Computed values

Crystal & Symmetry & Case & Functional & Remark & Result \\
\hline
gas-phase reaction GaEt3 → GaEt2 + Et & - & - & ωB97M(2)//PBE0-D3(BJ) & not checked against measurements & bond dissociation enthalpy, ΔH_298 298.5 kJ mol⁻¹ \\
hafnium silicate model compound Si(OH)$_{3}$-OHf(OH)$_{3}$ undergoing H$_{3}$PO$_{4}$-facilitated Si–O hydrolysis in water & - & 3 added explicit waters, c(etchant) = 1 mol/L, along the associative path & PBE0-D3(BJ)/SMD//B3LYP-D4 & this method missed its lab check; the change with temperature is unreliable; the metal has fewer neighbors than in many solids, so may react far more easily than its film; the metal may hold too few waters; forms with a further bridge, which can be much lower, were left out & log₁₀(k$_{TST}$/s⁻¹) per bond (80 °C, [etchant] = 1 M) -0.2; log₁₀(k$_{TST}$/s⁻¹) per bond (160 °C, [etchant] = 1 M) 1.9 \\
AlH(CH$_{3}$)F(ads) → AlHF(ads) + CH$_{3}$(ads) on RuAl(100) with Al termination & - & - & RPBE//rev-vdW-DF2 & - & forward barrier E$_{a}$,fwd, referenced to the adsorbed reactant 1.39 eV; E$_{TS}$ relative to the gas-phase reactant -0.38 eV \\
gaseous Sn(CH2SiMe3)Cl3⁺ & - & doublet, cation of: trichloro(trimethylsilylmethyl)tin & ωB97X-D3(BJ) & the ion is at best metastable & minimum stockholder (Hirshfeld) spin population at an individual Cl atom 0.00; highest Cl Hirshfeld spin population 0.01 \\
amorphous mixed oxide of indium, gallium and zinc in the atomic proportions 1:3:2 & - & O atom (bonded to 2 Ga and 1 Zn at 1.84 to 1.90 Å), quenched sample no. 1, free of defects & DFT-r2SCAN & such values missed their lab check; a learned potential made the glass & C_Q (e²qQ/h) of ¹⁷O 5.25 MHz; η$_{Q}$ 0.38 \\
adsorbed [Al(CH$_{3}$CH(CH$_{2}$)CH$_{3}$)2(acac)] on the aluminum/cobalt-terminated (110) surface of CoAl & - & acac: acetylacetonate & rev-vdW-DF2 & - & ΔE$_{ZPE}$,ads -0.06 eV; net charge of the adsorbed species by Bader analysis -1.44 e; work function shift on adsorption at 1 adsorbate per 1.6 nm² -0.59 eV; maximum harmonic vibrational wavenumber of the adsorbate 3023 cm^-1 \\
a-SiO$_{2}$ slab with 4.1 surface OH per nm² & - & reaction [C5H9O2]* + Ru(tmm)(CO)3 → [C5H9O2]Ru(tmm)(CO)2* + CO (Ru(tmm)(CO)3 = tricarbonyl(trimethylenemethane)ruthenium) at a full inhibitor layer of pivalic acid (bound by tBuCOOH + OH* → C5H9O2* + H2O; 2.8 per nm²), in-plane cell area 1.45 nm², pressure of the gas 10 Pa & transition-state theory on HSE06-D3(BJ)//r2SCAN+rVV10 & not checked against measurements; an unconfirmed saddle; one patch of a glass that a learned potential made; the slab has a lower form; with estimated vibrations & activation energy of the reaction from the adsorbed state, from the local Arrhenius slope at 250 °C 2.11 eV; log10 of the rate constant from the adsorbed state in s⁻¹ at 250 °C -8.4; common logarithm of the rate coefficient for the reverse process (per second) at 250 °C 8.7; log10 of the reaction probability at 250 °C -20.9 \\
N on O's site in amorphous In2O3 & - & mean over 4 sites with 3 In around the replaced O & DFT-HSE06 & a learned potential made the glass; not checked against measurements, and a related check on crystals missed; the RPA puts such levels lower in energy & charge-state transition level (+/-) under the CBM 0.21 eV \\
amorphous mixed oxide of indium, gallium and zinc in the atomic proportions 1:1:2 & - & O atom (bonded to 2 Ga and 1 Zn; 3.88 Å from the defect) at an O vacancy holding two H (charge 0; as two H on metals; the missing O was bonded to 2 In and 2 Zn; nearest metals Zn at 1.8 Å, In at 2.2 Å, In at 2.4 Å, Zn at 3.0 Å and Ga at 3.4 Å) & DFT-r2SCAN & such values missed their lab check; a learned potential made the glass & C_Q (e²qQ/h) of ¹⁷O 4.83 MHz; η$_{Q}$ 0.72 \\
the reaction CHCHCHCC* + O* → CCHCHCC* + OH* on Ru(10-11) & - & - & harmonic transition-state theory on r2SCAN+rVV10//rev-vdW-DF2 & the same calculation in rev-vdW-DF2 missed its lab check on barriers & lg(k$_{f}$/s⁻¹) at 200 °C, site-normalised, unit coverages 0.9; lg(k$_{f}$/s⁻¹) at 300 °C, site-normalised, unit coverages 3.1; lg(k$_{f}$/s⁻¹) at 400 °C, site-normalised, unit coverages 4.5; log10(k$_{rev}$/s⁻¹) at 300 °C, per site at unit coverages 4.7 \\
AlN & F-43m & slip by 1/6[11-2] on (111), in the glide set, beside an intrinsic fault, as in twinning & LDA on r2SCAN geometries & not checked against measurements & unstable stacking fault energy γ$_{usf}$ relative to the perfect crystal, relaxed only along the fault normal 2224 mJ/m²; generalised planar fault energy at full slip, measured from the fault-free crystal, with relaxation restricted to the normal direction -161 mJ/m² \\
amorphous Al2O3 with 7.2 OH per nm² & - & reaction O-H* + GaMe3 → O-GaMe2* + CH4 (GaMe3 = trimethylgallium) at a full inhibitor layer of aniline (bound by aniline + OH* → C6H6N* + H2O; 4.5 per nm²), less one molecule per cell,, 1.11 nm² cell, gas at 10 Pa & transition-state theory on ωB97M-V//r2SCAN+rVV10 & not checked against measurements; a higher saddle may lie on the way; one patch of a glass that a learned potential made; the slab has a lower form; with estimated vibrations & activation energy of the reaction from the adsorbed state, from the local Arrhenius slope at 250 °C 1.25 eV; log10 of the rate constant from the adsorbed state in s⁻¹ at 250 °C -3.5; common logarithm of the rate coefficient for the reverse process (per second) at 250 °C -5.4; log10 of the reaction probability at 250 °C -10.8 \\
rutile TiO2 with 2 Al for Ti and 1 O vacancy in 16 formula units & - & lowest arrangement found, (110) film strained 50% of the way to the lattice of IrO2, space group Cm, the ideal rutile cell's axes a ≤ b, single domain at 0 K and fixed strain & DFT-PBEsol & the same calculation in r2SCAN+rVV10 missed its lab check; the rutile cell can't hold a distortion that may lower it; for one orientation of the dopants; the cell is polar, so this may be a frozen ferroelectric's response; undoped rutile TiO2 comes out much too soft & effective dielectric constant perpendicular to the film plane over a ±1 MV/cm field range 66.5; P$_{ind}$ normal to the film (E = 1 MV/cm, stiffer sense) 5.70 μC cm⁻²; volumetric energy storage density (ESD) at 1 MV/cm across the film thickness in the stiffer bias polarity 2.82 J/cm³ \\
mono-F-terminated Si(111), one F per top-layer Si & - & etch step (*Si)3Si• + HCl(g) → (*Si)3SiCl + H(g) (the dangling bond taking Cl from HCl), cell area 1.15 nm² & r2SCAN+rVV10 & this method missed its lab check on barriers; semilocal DFT tends to lower or remove radicals' barriers & activation energy from the adsorbed state 0.79 eV; transition-state energy vs. reactants at infinite separation 0.56 eV; E$_{TS}$ − E$_{products}$(ads) 0.20 eV \\
bare monoclinic ZrO2(-111) & - & C atom (in C2H6N; bonded to 3 H and N; C-N 1.44 Å) of reacted Zr(NMe2)4 (split into C6H18N3Zr (on O and Zr) and C2H6N (on Zr)), coverage 0.75 per nm² & r2SCAN ΔSCF on r2SCAN+rVV10 geometries & its lab check passed, but had no case like this; other products may be lower & E$_{B}$(C 1s) (adsorbate-free surface E$_{vac}$ = 0, calibrated to one experimental line) 290.07 eV \\
gas-phase reaction Ti(OEt)4 → Ti(OEt)3 + OEt & - & - & PBE0-D3(BJ) & not checked against measurements & bond dissociation enthalpy, ΔH_298 374.8 kJ mol⁻¹; entropy change of the reaction at 298 K and 1 bar 210 J/(mol K) \\